First-principles data

Within PBE, SnGe5N8 (Pm) (remark: doubtful) is found to have a hole mass (harmonic mean over directions) of 8.713 m_e.